Simulation summary

DFT (r2SCAN) gives Zr4GeCdC2 in P-6m2, hexagonal a calculated band gap of 0.00 eV.

LDA (VWN) predicts that GaVO4 (gallium vanadate) in Cmmm, orthorhombic (in the unit cell of GaTaO4) has a calculated band gap of 0.35 eV.

DFT (LDA) predicts that Ba4Ni in Fdd2, orthorhombic has a calculated band gap of 0.00 eV.

hybrid DFT (HSE06) gives CoIn2TiO6 in R3, rhombohedral ((0001) biaxial strain, ε = +1.5%) a calculated band gap of 2.88 eV.

hybrid DFT (HSE06) gives Ba3Sb2P4 in C2/c, monoclinic a calculated band gap of 0.65 eV.

r²SCAN+rVV10 gives Co2Pt in Cmcm, orthorhombic (-3.6% [100] uniaxial strain) a calculated band gap of 0.00 eV.

DFT-PBEsol predicts that CsPo in Fm-3m, cubic has a calculated band gap of 0.00 eV.

mBJ predicts that Rb2PbCd2Se4 in C2/m, monoclinic (at 6 GPa) has a calculated band gap of 2.09 eV.

LDA+U predicts that La2NiO4 in I4/mmm, tetragonal (+3% [001] uniaxial strain) (remark: not the ground state) has a calculated band gap of 0.36 eV. Experimentally, unstrained La2NiO4 (K2NiF4 type, I4/mmm) has a band gap of 4.0 eV.

hybrid DFT (HSE06) predicts that Sr2LuInTe4 in P2/m, monoclinic (at 2 GPa) (remark: doubtful: the gap is so narrow that the bands may be crossed or inverted) has a calculated band gap of 0.13 eV.

hybrid DFT (HSE06) gives PtV2Ge4 in R-3m, rhombohedral a calculated band gap of 0.00 eV.

DFT (r2SCAN) gives ordered Sn2.5Si0.5C2 in Cm, monoclinic (at 8 GPa) a calculated band gap of 0.00 eV.

PBEsol+DMFT gives VFeCoPt in Pmmm, orthorhombic a calculated band gap of 0.00 eV.

hybrid DFT (HSE06) predicts that Nb4AlSn in I422, tetragonal has a calculated band gap of 0.00 eV.

evGW@r²SCAN gives In7P3As3Sb in Imm2, orthorhombic a calculated band gap of 0.61 eV.

hybrid DFT (HSE06) gives LiTiPtGa in F-43m, cubic (in the unit cell of LiZrPtGa) a calculated band gap of 1.45 eV.

LC-ωPBE predicts that Se (selenium) in C2/c, monoclinic has a calculated band gap of 5.87 eV. Measurements on Se (hexagonal, P3121) find a band gap of 1.79 eV (polycrystal, 298 K, indirect, from fit to absorption edge, photovoltaic absorption edge).

MS-B86bl gives CaHgPH in P63mc, hexagonal a calculated band gap of 0.72 eV.

hybrid DFT (HSE06) predicts that SrCaNI in P63mc, hexagonal has a calculated band gap of 3.09 eV.

GW (G0W0@HSE06) gives Ti3Pt4Bi4 in I-42m, tetragonal a calculated band gap of 0.71 eV.

HISS predicts that C4Cl3CoO4Pb in R3, rhombohedral has a calculated band gap of 4.07 eV.

DFT-PBEsol predicts that ordered K0.2Na0.8I in Immm, orthorhombic has a calculated band gap of 3.54 eV.

vdW-DF gives SrMgZnF6 in P312 (-0.5% biaxial strain in the (0001) plane) a calculated band gap of 5.88 eV.

AM05 predicts that Mn4CoPtNi4 in P4/m, tetragonal (remark: not the ground state) has a calculated band gap of 0.00 eV.

HSE06+D3 gives C10H18 in P21/c, monoclinic (at 1.5 GPa) a calculated band gap of 7.70 eV.

hybrid DFT (HSE06) gives YWN3 in C2/c, monoclinic a calculated band gap of 3.35 eV.

mBEEF predicts that FeNiF6 in R-3, rhombohedral has a calculated band gap of 0.00 eV.

hybrid DFT (HSE06) gives Sc3Ir2Hg3 in P-62m (on the lattice of Sc3Ir2Ag3) a calculated band gap of 0.00 eV.

mBEEF gives Zn3Hg2S4Te in Imm2, orthorhombic ((001) biaxial strain, ε = +0.8%) a calculated band gap of 0.28 eV.

GLLB-SC predicts that SrHgF4 in Cmcm has a calculated band gap of 4.04 eV.

HSE12 gives chalcopyrite silver indium telluride a calculated band gap of 1.25 eV. Measurements on AgInTe2 (I-42d) find a band gap of 0.96 eV (chalcopyrite).

hybrid DFT (HSE06) gives TaTiPtSe6 in Cm, monoclinic (at 1 GPa) a calculated band gap of 0.00 eV.